Simulation summary

At the the study of adsorption in HSE06 (starting from r2SCAN's structures) level, the monoclinic HfTi5N6(010) surface in C2/m shows an energy of hydrogen adsorption with the Heyd–Scuseria–Ernzerhof (HSE06) functional of -0.16 eV, an adsorption energy E_ads of OH calculated with the HSE06 hybrid functional of -1.542 eV and an atomic hydrogen adsorption energy minus OH adsorption energy with the HSE06 hybrid functional of 1.38 eV.
At the r2SCAN+rVV10 level, tetragonal LiCuIn2Se4 in I-4 shows a ρ of 5.13 g/cm³, a formation energy with respect to competing phases of 5 meV atom⁻¹ and a cohesive energy (E_coh) of 3.51 eV per atom.